fourfold vacancy beside Sc in HfO2 at Δμ(O) = −1 eV by r2SCAN (Freysoldt) (remark: Fermi level 2 eV below the conduction edge) -> formation energy (E_form) 3.95 eV